formula & system & theory & remark & ²⁷Al quadrupolar coupling constant [MHz] & local spin population from Voronoi analysis [electrons] \\
\hline
AlN & Ge_N, charge +1, spin 1, about Cs symmetry, nucleus: Al with 3 N at 1.84 to 1.87 Å and 1 Ge at 2.32 Å, 2.32 Å from the atom with the most spin, mean of 2 alike & DD-PBE0 on HSE06 geometries & - & 10.3 & 0.124 \\
alpha-Al₂O₃ & Mg_Al-Hᵢ, charge -1, spin 1/2, about C3 symmetry, nucleus: Al with 6 O at 1.86 to 1.98 Å, 3.66 Å from the atom with the most spin, mean of 3 alike & PBEsol on HSE06 geometries & this charge is never the stable one & 1.97 & 0.003 \\